DFT results

r2SCAN+D4 run on wurtzite boron nitride finished: low-frequency dielectric constant = 6.8 [expt.: BN (phase not stated): static permittivity 4.1 (ceramic, at 1 MHz)]
r²SCAN run on silver chloride in P6₃/mmc finished: low-frequency dielectric constant = 8.7 [expt.: AgCl (rock salt (B1), Fm-3m): static permittivity 12.3 (at 1 MHz)]
GGA-PBE run on zinc-blende GeC in F-43m finished: low-frequency dielectric constant = 11.2
GGA-PBE run on HfO2 in Pca21 finished: low-frequency dielectric constant = 23.4 [expt.: HfO2 (orthorhombic ferroelectric, Pca21): static permittivity 30 (approximate value, polycrystalline film)]
GGA-PBEsol run on lithium aluminum hexahydride in R3̄, +3% uniaxial strain along [0001], other dimensions held finished: low-frequency dielectric constant = 9.6
GGA-PBE run on MgCdSn2O6 in R3 finished: low-frequency dielectric constant = 12.4
GGA-PBEsol run on cubic cesium silver antimony chloride, +3% biaxial strain in the (001) plane finished: low-frequency dielectric constant = 18.1
GGA-PBE run on TiSiC₂ in P6₃mc, +1.6% biaxial strain in the (11-20) plane (remark: doubtful) finished: low-frequency dielectric constant = 19.8
GGA-PBEsol run on MgS in P63mc, at 6 GPa finished: low-frequency dielectric constant = 6.2 [expt.: MgS (rock salt, Fm-3m) at ambient pressure: static permittivity 11]
PBE+D3(BJ) run on CrO3 in Ama2 finished: low-frequency dielectric constant = 6.6
GGA-PBE run on HfSiC2 in P3m1 (remark: doubtful) finished: low-frequency dielectric constant = 16.6
GGA-PBE run on t-zirconia finished: low-frequency dielectric constant = 92.2 [expt.: static permittivity 26 (tetragonal, ceramic, 298 K, at 100 kHz)]